DFT results

LAK on r2SCAN geometries run on amorphous In-Ga-Zn-O (In:Ga:Zn = 2:1:2), Zn atom (neighbours O at 1.92, 1.96 and 1.97 Å; H at 1.87 Å; nearest metal In at 2.96 Å; 1.87 Å from the defect) at an O vacancy holding one H (charge +1; as H on metal; the missing O was bonded to 2 In and 1 Zn; nearest metals In at 2.0 Å, Zn at 2.1 Å, In at 2.1 Å, Zn at 2.9 Å and Ga at 3.6 Å) (remark: such values missed their lab check; a learned potential made the glass) finished: QCC C_Q for Zn-67 = 27.4 MHz, quadrupole asymmetry parameter η = 0.20
HSE06 on r2SCAN geometries run on amorphous In-Zn oxide (In:Zn = 1:3), Zn atom (bonded to 4 O; 3.52 Å from the defect) at an O vacancy (charge +2; the missing O was bonded to 1 In and 3 Zn; nearest metals Zn at 2.1 Å, Zn at 2.1 Å, In at 2.5 Å, Zn at 2.8 Å and In at 3.3 Å) (remark: such values missed their lab check; a learned potential made the glass) finished: QCC C_Q for Zn-67 = -17.6 MHz
r2SCAN run on amorphous Ga-Zn-O with Ga:Zn = 1:2, Zn atom (bonded to 5 O; 3.78 Å from the defect) at interstitial H (charge -1; as a hydroxyl; nearest metals Ga at 2.3 Å, Zn at 2.4 Å, Ga at 2.6 Å, Ga at 2.7 Å and Zn at 2.8 Å) (remark: such values missed their lab check; a learned potential made the glass; it may ionize in a larger cell; metals trap two of the electrons, and in HSE06 such forms are almost never as stable as charge +1) finished: QCC C_Q for Zn-67 = 13.4 MHz, quadrupole asymmetry parameter η = 0.46
r2SCAN run on amorphous In-Ga-Zn oxide (In:Ga:Zn = 1:1:2), Zn atom (bonded to 4 O at 1.93 to 2.06 Å), defect-free, quenched sample 7 (remark: such values missed their lab check; a learned potential made the glass) finished: QCC C_Q for Zn-67 = 15.7 MHz, quadrupole asymmetry parameter η = 0.38